First-principles data

the SnMoO$_{4}$ (101) surface in I4$_{1}$md (outermost layer O, subsurface MoO$_{2}$, O and Mo) was studied in r2SCAN, where its work function equals 4.44 eV.
LaCeGeCl$_{2}$ in P3m1 was studied in HSE06, where its calculated layer band gap equals 0.78 eV.
the Ca$_{4}$MgS$_{5}$ (010) surface in Immm (outermost layer Ca$_{4}$MgS$_{5}$, subsurface Ca$_{4}$MgS$_{5}$, from the bulk band edges) was studied in r2SCAN, where its electron affinity equals 2.13 eV.
Within r2SCAN, Bi$_{2}$Ge$_{3}$O$_{9}$ in P6$_{3}$/m is found to have a calculated least direct gap of 3.71 eV and a calculated band gap with spin-orbit coupling of 3.56 eV.
Within PBE0, the carbon–carbon complex (CO–CO) in beta-Ga$_{2}$O$_{3}$ (remark: C_O–C_O(+4) may not be converged; the host may rearrange around C_O–C_O(+4)) is found to have a binding energy (positive if they attract) (C_O(0) + C_O(+4) → C_O–C_O(+4)) of 2.07 eV.
A sodium-on-erbium antisite (NaEr) in NaErO$_{2}$ in C2/c (4e site (0, 0.31, 0.25)) was studied in HSE06 (remark: further charges may be stable; 4f levels left out), where its transition level above valence band (-1/-2) equals 1.03 eV and its transition level below conduction band (-1/-2) equals 4.84 eV.
Within r2SCAN, the Ta$_{6}$Co$_{16}$Si$_{7}$ (111) surface in Fm$\bar{3}$m (outermost layer 3 Ta, subsurface 3 Co and, on the other side, outermost layer 3 Co, subsurface Co$_{2}$Si$_{4}$) is found to have a mean surface energy of 2.85 J/m² and a mean tensile surface stress averaged over directions of 1.3 N/m.
Interstitial S in CdZn2S3 in Cc was studied in HSE06, where its transition level above valence band (+1/0) equals 0.55 eV and its transition level below conduction band (+1/0) equals 2.27 eV.
Within r2SCAN, the (1 0 1) tetragonal ErFe4Al8 surface in I4/mmm, tetragonal (Al termination above Fe2Al2) is found to have a work function of 4.27 eV.
The tellurium–selenium complex (TeAs–SeAs) in zinc blende GaAs in F$\bar{4}$3m was studied in HSE06, where its binding energy (positive if they attract) (Fermi level at the valence band's top) equals -0.28 eV, its binding energy (positive if they attract) (Fermi level at mid-gap) equals -0.28 eV, its binding energy (positive if they attract) (Fermi level at the conduction band's bottom) equals -0.28 eV and its binding energy (positive if they attract) (between neutral defects) equals -0.28 eV.
A hafnium vacancy (VHf) in Hf$_{3}$O$_{3}$N$_{2}$ in Cm (under growth conditions most conducive to the defect, on the 2a site at (0.06, 0, 0.69)) was studied in r2SCAN with HSE06 band edges, where its formation energy with Fermi level in mid gap equals 6.72 eV.
Within r2SCAN with HSE06 band edges, a niobium dopant on a tungsten site (NbW) in Cu$_{6}$SnWS$_{8}$ in F$\bar{4}$3m (in the growth environment that most promotes this defect) is found to have a formation energy with Fermi level in mid gap of 0.40 eV.
Within r2SCAN+U on a learned potential's paths, migration of the barium vacancy in Ba$_{4}$Mn$_{3}$O$_{10}$ in Cmce (ion charge: 2, path: the easiest that leads in all three directions) is found to have a migration barrier in all three directions of 2.53 eV.
the Mg$_{2}$SnGeN$_{4}$ (110) surface in Pmn2$_{1}$ (outermost layer SnN, subsurface Mg) was studied in r2SCAN, where its surface energy equals 1.76 J/m².
the YbRh$_{2}$Si$_{2}$ (101) surface in I4/mmm (outermost layer Rh, subsurface Si) was studied in r2SCAN, where its work function equals 4.82 eV.
The (111) surface of In3GaO6 in Ia-3 (ending in 3 O over 3 O and 6 O) was studied in r2SCAN, where its outer atoms move out from slab middle (O) equals 0.00 Å.